Simulation summary

According to HSE06 with independent particles, at long wavelengths, SrNdCrO4 (space group I4mm) has a long-wavelength birefringence in the independent-particle approximation with HSE06 bands of 0.046 and a zero-frequency refractive index n(0) from HSE06 bands in the IPA of 2.03. At the r²SCAN+rVV10 level, BaSrZnP2 (space group Cmc2_1) shows a highest principal lattice thermal conductivity (LTC) at room temperature from an r2SCAN phonon BTE calculation of 2.37 W/(m·K).